Computed values

Q: What does HISS give for Ta4Mo [R-3m]?
A: The bulk modulus is 223 GPa.

Task: estimate the optPBE-vdW result for CdMgPt2Al [I-4m2].
Answer: volume 18.7 Å³/atom

Q: What does optB88-vdW give for La3Zn3Si2Ge [R32]?
A: The density of states within about 0.4 eV of the Fermi level is 0.634 states/eV per atom, the highest zone-centre vibration of the computed cell is 313.1 cm⁻¹ and the energy of mixing from LaZnSi and LaZnGe in the P-6m2 structure is 0.019 meV/atom.

Q: What does PET-OMAD-S (machine-learned potential) give for GeSi7 [Pmm2] (remark: without LO-TO splitting)?
A: The highest zone-center phonon is 498 cm-1.